SiO2/Si(001) (model 2), Si atom (bonded to 1 O at 1.62 Å, 1 H at 1.69 Å and 2 Si at 2.34 to 2.38 Å; bonded to the added H; 1.0 Å into the Si from the interface) at interstitial H (charge +1; 1.9 Å into the Si from the interface) in a stack | HSE06 ΔSCF (remark: atoms' shifts narrowly missed their lab check; one small model of the interface; the frozen core made Si's shifts 12% too large in test molecules) | XPS binding-energy shift of Si 2p from the same atom's defect-free value 1.49 eV